compound  case  theory  remark  result
dried amorphous SiO2, with strained, exposed Si and 1.4 free OH per nm²  reaction O-H* + Hf(NEtMe)4 → O-Hf(NEtMe)3* + HNEtMe (Hf(NEtMe)4 = tetrakis(ethylmethylamido)hafnium), 1.45 nm² cell  r2SCAN+rVV10  not checked against measurements; one patch of a glass that a learned potential made; the path is probably at a poor site; the slab has a lower form  reaction energy before product desorption, relative to the separated reactants -2.28 eV; reaction energy including product desorption, relative to the separated reactants -1.71 eV; energy cost of desorbing the volatile by-product 0.57 eV
H-transfer step from adsorbed SiHOH to the Mo(110) surface, SiHOH* → SiOH* + H*  -  RPBE//rev-vdW-DF2  not checked against measurements  ΔE<sub>rxn</sub> (species adsorbed separately) -0.37 eV